DFT results

Q: What does PBEsol give for tetragonal Ca<sub>4</sub>GeS<sub>5</sub>(100) (I4) (film 8.9 angstroms in thickness)?
A: The electron affinity is 2.19 eV.

Task: estimate the LDA result for a sheet of BiSbSeTe2 (Cm) (1 layer) (remark: doubtful).
Answer: electron affinity 5.04 eV